Calculated properties

r²SCAN gives Ba$_{2}$CaAlGe$_{2}$ (Ibam) a density of states at the Fermi energy of 0.47 per eV per atom.